{"formula": "Ba2NbSnO6", "sg": "P4/mmm, #123", "case": "neutral oxygen vacancy (V_O) (next to 1 Nb and 1 Sn), 30-atom cell, from the pure elements", "xc": "MACE-MPA-0 (machine-learned potential)", "E_f [eV]": 4.6}
{"formula": "ordered ZnSe0.8Te0.2", "sg": "I-4m2, #119", "xc": "HSEsol", "theoretical lowest direct band-gap energy E_dir [eV]": 2.023}